Simulation summary

gaseous LaCl3(NHMe2), name: trichloro(dimethylamine)lanthanum; ωB97M-V//ωB97X-D3(BJ) (remark: not checked against measurements); ionization energy without geometry relaxation: 10.72 eV; adiabatic ionization potential (cation consists of loosely bound fragments): 8.85 eV; vertical electron affinity EA_v: 0.01 eV; adiabatic electron affinity (EA_a): 0.55 eV; vertical detachment energy of the anion: 1.10 eV
gaseous Cu(nacnac)(NH3), name: ammine(N,N'-dimethyl-2,4-pentanediiminato)copper; PBE0-D3(BJ)//ωB97X-D3(BJ) (remark: not checked against measurements); ionization energy without geometry relaxation: 5.98 eV; first adiabatic ionization energy: 5.90 eV